When TDMAH adsorbed on clean Pd(111) (intact molecule, surface coverage 0.95 nm^-2) is calculated with rev-vdW-DF2 (remark: the same calculation in r2SCAN+rVV10 missed its lab check), the E_ads (negative for stable adsorption) is -3.02 eV.
We ran r²SCAN+rVV10 on imidazole adsorbed on Si(100)-(2×1), with one Cl on each dimer atom (coverage 0.85 per nm², intact) (remark: not checked against measurements; a bond of the surface opens) and found that its E_ads (negative for stable adsorption) is -0.51 eV.
We ran r²SCAN+rVV10 in VASP on AlEt3 adsorbed on bare α-quartz SiO2(0001), closed by siloxane bridges (intact molecule, surface coverage 0.70 nm^-2) (remark: not checked against measurements; counts from the monomer, though the vapour can be largely dimers) and found that its E_ads (negative for stable adsorption) is -0.69 eV.
We ran r²SCAN+rVV10//rev-vdW-DF2 on C2H2 adsorbed on Mo(110) precovered with 10.7 O per nm² (1.12 nm² cell) (remark: the same calculation in rev-vdW-DF2 missed its lab check on clean surfaces; the layer has a lower arrangement that the search missed) and found that its adsorption energy (negative values indicate binding) is -3.73 eV and its change in adsorbate binding energy from the clean surface (positive = weakened, negative = strengthened) is 0.73 eV.
When B2H6 adsorbed on fluorinated wurtzite ZnO(10-10), with 11.9 F per nm² (coverage 0.75 per nm², intact) is calculated with HSE06-D3//r²SCAN+rVV10 (remark: not checked against measurements; the surface is metastable, as it has a lower form; at best metastable, as a reacted form is lower in r2SCAN+rVV10), the E_ads (negative for stable adsorption) is -0.35 eV.
We ran RPBE-D3//r²SCAN+rVV10 on acetic acid adsorbed on chlorinated monoclinic HfO2(-111), with 2.3 terminal Cl and 6.9 bridging Cl per nm² (intact molecule, surface coverage 0.76 nm^-2) (remark: not checked against measurements) and found that its E_ads (negative for stable adsorption) is -0.26 eV.
When fluorine adatom on boron-precovered ruthenium (0001) (23.6 × 10¹⁴ B atoms/cm²) (surface cell area 1.02 nm²) is calculated with r²SCAN+rVV10//rev-vdW-DF2 (remark: the same calculation in rev-vdW-DF2 missed its lab check on clean surfaces; the surface itself rearranges; the layer rearranges into a lower form than its reference; the search may have missed a lower arrangement of the layer), the adsorption energy (negative values indicate binding) is -5.00 eV and the change in adsorbate binding energy from the clean surface (positive = weakened, negative = strengthened) is -0.78 eV.
When EtSH adsorbed on bare β-Si3N4(0001) (coverage 0.67 per nm², intact) is calculated with RPA@PBEsol//r²SCAN+rVV10 (remark: not checked against measurements; the surface is metastable, as it has a lower form; at best metastable, as a reacted form is lower in r2SCAN+rVV10), the E_ads (negative for stable adsorption) is -1.72 eV.
We ran r²SCAN+rVV10//rev-vdW-DF2 on Al(CH3CH(CH2)CH3)2F* on RhAl(110) with mixed Al/Rh termination (remark: the same calculation in rev-vdW-DF2 missed its lab check) and found that its adsorption energy (negative values indicate binding) is -2.40 eV and its formation energy w.r.t. Al(s) + CH4(g) + HF(g) + H2(g) is 2.02 eV.
We ran RPA+rSE@PBEsol//r²SCAN+rVV10 on hydroxylated anatase TiO2(001) (4.7 terminal OH per nm²) with adsorbed AlCl3 (intact molecule, surface coverage 0.78 nm^-2) (remark: not checked against measurements; the real surface's reconstruction is left out; counts from the monomer, though the vapour can be largely dimers) and found that its E_ads (negative for stable adsorption) is -2.13 eV.
We ran HSE06-D3//r²SCAN+rVV10 on atomic F adsorbed on bare AlN(10-10) (coverage 1.08 per nm²) (remark: not checked against measurements) and found that its E_ads (negative for stable adsorption) is -4.57 eV and its Ead referenced to 0.5 F2 is -3.80 eV.
We ran rev-vdW-DF2 on MoO2 surface species on an MoSi2(112) slab (tetragonal, Si-terminated) (remark: this method missed its lab check) and found that its adsorption energy (negative values indicate binding) is -6.07 eV and its ΔEf (vs. Mo(s), H2O(g), H2(g)) is -1.80 eV.
We ran rev-vdW-DF2//r²SCAN+rVV10 on InCl3 on am-Al2O3 with a surface OH concentration of 7.2×10¹⁴ cm⁻² (intact molecule, surface coverage 0.90 nm^-2) (remark: not checked against measurements; one small patch, and a learned potential made the glass; counts from the monomer, though the vapour can be largely dimers; the surface is metastable, as it has a lower form; a bond of the surface opens) and found that its E_ads (negative for stable adsorption) is -1.96 eV.
When Al(CH3)Cl2 adsorbed on Al-terminated θ-CuAl2(001) is calculated with RPBE//rev-vdW-DF2 (remark: the same calculation in rev-vdW-DF2 missed its lab check), the adsorption energy (negative values indicate binding) is -0.94 eV and the formation energy w.r.t. Al(s) + CH4(g) + HCl(g) + H2(g) is -2.36 eV.
We ran r²SCAN+rVV10//rev-vdW-DF2 on SiO on Al-terminated Al3Ti(110) (remark: the same calculation in rev-vdW-DF2 missed its lab check; some starts fell apart, so it may be short-lived) and found that its adsorption energy (negative values indicate binding) is -2.84 eV and its ΔE_form with H2O, SiH4 and H2 gases as the energy reference is -1.08 eV.
When Ir(MeCp)(chd) adsorbed on Ir(111) (chd: 1,3-cyclohexadiene) is calculated with RPBE//rev-vdW-DF2 (remark: the same calculation in rev-vdW-DF2 missed its lab check), the adsorption energy (negative values indicate binding) is 0.53 eV and the ΔEf (vs. Ir(s), CH4(g), H2(g)) is 15.56 eV.
When Ti(NMe2)4 adsorbed on a free monolayer of MoS2 (intact molecule, surface coverage 0.72 nm^-2) is calculated with HSE06-D3//r²SCAN+rVV10 (remark: not checked against measurements), the E_ads (negative for stable adsorption) is -0.99 eV.
When CH2 on the bare NiAl(110) surface (intact molecule, surface coverage 1.08 nm^-2) is calculated with vdW-DF2 (remark: the same calculation in r2SCAN+rVV10 missed its lab check), the E_ads (negative for stable adsorption) is -3.10 eV.
When CH3CHO on Si-terminated CoSi2(111) is calculated with r²SCAN+rVV10//rev-vdW-DF2 (remark: the same calculation in rev-vdW-DF2 missed its lab check), the adsorption energy (negative values indicate binding) is -1.29 eV and the ΔE_form with CH4, H2O and H2 gases as the energy reference is 1.58 eV.
We ran rev-vdW-DF2 on Hf(OMe)4 adsorbed on bare Co(0001) (coverage 0.68 per nm², intact) (remark: the same calculation in r2SCAN+rVV10 missed its lab check; counts from the monomer, though the vapour can be largely dimers) and found that its E_ads (negative for stable adsorption) is -1.59 eV.
We ran rev-vdW-DF2//r²SCAN+rVV10 on HfCl4 adsorbed on bare monoclinic ZrO2(001) (coverage 0.93 per nm², intact) (remark: not checked against measurements; partly dissociated, with a bond stretched by over 18%; the surface is metastable, as it has a lower form; a bond of the surface opens) and found that its E_ads (negative for stable adsorption) is -3.61 eV.
When Mo(NtBu)2(NMe2)2 adsorbed on bare Cu(111) (intact molecule, surface coverage 0.67 nm^-2) is calculated with r²SCAN+rVV10 (remark: this method missed its lab check), the E_ads (negative for stable adsorption) is -1.97 eV.